DFT-r2SCAN predicts that monoclinic C2 Hf1 Mo1 N2 Ti2 [C2] (C2 order) has a density of 8.354 g/cm³, a mean distance to the nearest neighbour of 2.129 Å, a lattice constant a of 6.166 Å, a lattice constant b of 8.816 Å, a lattice constant c of 6.175 Å and a β of the conventional cell of 90.47 °.
DFT-HSE06 gives Ba5Sb2OTe [P4/mmm] a density of 5.147 g/cm³, a mean distance to the nearest neighbour of 3.141 Å, a lattice constant a of 5.204 Å, a lattice constant c of 12.79 Å and a mean distance from the Te site to its 2 nearest neighbours of 3.346 Å.
rev-vdW-DF2 predicts that LiNCO [Pm] has a density of 1.851 g/cm³, a mean distance to the nearest neighbour of 1.414 Å, a lattice constant a of 3.185 Å, a lattice constant b of 5.498 Å, a lattice constant c of 5.179 Å and a β of the conventional cell of 104.5 °.
r2SCAN+D3(BJ) predicts that trigonal Hf1 Pb3 S10 V1 [P3m1] has a density of 5.724 g/cm³, a mean distance to the nearest neighbour of 2.589 Å, a lattice constant a of 3.693 Å, a lattice constant c of 28.78 Å and a mean distance from the Pb site to its 6 nearest neighbours of 2.649 Å.
DFT-PBEsol predicts that orthorhombic Cr2 F8 Ni1 Sr1 [Cmmm] has a density of 4.099 g/cm³, a mean distance to the nearest neighbour of 2.034 Å, a lattice constant a of 6.786 Å, a lattice constant b of 7.238 Å, a lattice constant c of 6.637 Å and a mean distance from the Cr site to its 6 nearest neighbours of 2.035 Å.
DFT-r2SCAN predicts that cubic Co1 Si1 Ti1 [F4̄3m] has a density of 5.271 g/cm³, a mean distance to the nearest neighbour of 2.399 Å, a lattice constant a of 5.539 Å and a mean distance from the Ti site to its 4 nearest neighbours of 2.399 Å.
DFT-r2SCAN predicts that tetragonal Ba2 Ca1 F2 Se2 [P4̄m2] has a density of 4.496 g/cm³, a mean distance to the nearest neighbour of 2.734 Å, a lattice constant a of 4.289 Å, a lattice constant c of 10.25 Å and a mean distance from the Ca site to its 4 nearest neighbours of 2.862 Å.
DFT-PBEsol gives Mn2MoN [R3m] a density of 8.775 g/cm³, a mean distance to the nearest neighbour of 2.124 Å, a lattice constant a of 2.649 Å, a lattice constant c of 20.54 Å and a shortest distance from Mo to another atom of 2.649 Å.
DFT-PBEsol gives Rb2Na2Li2SbP [Pm] a density of 2.543 g/cm³, a mean distance to the nearest neighbour of 2.841 Å, a lattice constant a of 6.423 Å, a lattice constant b of 5.505 Å, a lattice constant c of 7.115 Å and a β of the conventional cell of 95.44 °.
DFT-r2SCAN gives tetragonal C2 Si1 Ta1 [P4̄m2] a density of 7.841 g/cm³, a mean distance to the nearest neighbour of 1.968 Å, a lattice constant a of 3.221 Å, a lattice constant c of 4.757 Å and a mean distance from the Ta site to its 4 nearest neighbours of 2.077 Å.
DFT-r2SCAN gives tetragonal Br2 Cs1 Cu1 I1 [I4/mmm] a density of 4.707 g/cm³, a mean distance to the nearest neighbour of 2.707 Å, a lattice constant a of 7.652 Å, a lattice constant c of 11.64 Å and a mean distance from the Cu site to its 6 nearest neighbours of 2.774 Å.
DFT-HSE06 predicts that Pb3SnCd2Te6 [P-3m1] (P-3m1 order with 0% unlike pairs) has a density of 7.519 g/cm³, a mean distance to the nearest neighbour of 3.140 Å, a lattice constant a of 4.495 Å and a lattice constant c of 43.68 Å.
DFT-r2SCAN predicts that Hf2Zr6ON [P4/mmm] (P4/mmm order with 33% unlike pairs) has a density of 8.276 g/cm³ and a mean distance to the nearest neighbour of 2.446 Å.
DFT-PBEsol gives orthorhombic Al5 Ni3 [Cmmm] a density of 5.083 g/cm³, a mean distance to the nearest neighbour of 2.513 Å, a lattice constant a of 6.803 Å, a lattice constant b of 7.800 Å, a lattice constant c of 3.830 Å and a mean distance from the Ni site to its 12 nearest neighbours of 2.630 Å.
DFT-PBEsol predicts that hexagonal Cu1 La1 [P6₃/mmc] has a density of 6.994 g/cm³, a mean distance to the nearest neighbour of 2.748 Å, a lattice constant a of 4.312 Å, a lattice constant c of 11.94 Å and a mean distance from the La site to its 6 nearest neighbours of 3.006 Å.
rev-vdW-DF2 predicts that monoclinic Hf1 Se2 Te2 Ti1 [C2/m] has a density of 6.856 g/cm³, a mean distance to the nearest neighbour of 2.668 Å, a lattice constant a of 14.31 Å, a lattice constant b of 3.709 Å, a lattice constant c of 6.487 Å and a β of the conventional cell of 115.9 °.